## bare W(110) versus amorphous Si3N4 with 4.3 NH2 and 4.3 NH per nm², initial uptake of Mo(C6H6)2 after the inhibitor acetylacetone (enol) (100 Pa; a layer with a one-molecule gap in each cell wherever it stays), precursor at 10 Pa
transition-state theory on r2SCAN+rVV10 (no better than guessing on published processes) results
remark: this method missed its lab check on sticking probabilities; first steps on ideal surfaces, not a film's selectivity; one patch of a glass that a learned potential made; the limits are for a further step that takes 1 s or no time; the slab has a lower form; this approach missed its lab check on selectivity; uptake on Si3N4 may be too low; uptake on W(110) may be too high
lower limit of log10 of the uptake-rate ratio W(110)/Si₃N₄ at 150 °C: 16.8
lower limit of log10 of the uptake-rate ratio W(110)/Si₃N₄ at 250 °C: 14.5
lower limit of log10 of the uptake-rate ratio W(110)/Si₃N₄ at 350 °C: 13.0
upper bound on log10 of the uptake-rate ratio, W(110) to Si₃N₄, at 150 °C: 20.4
upper bound on log10 of the uptake-rate ratio, W(110) to Si₃N₄, at 250 °C: 17.4
upper bound on log10 of the uptake-rate ratio, W(110) to Si₃N₄, at 350 °C: 15.2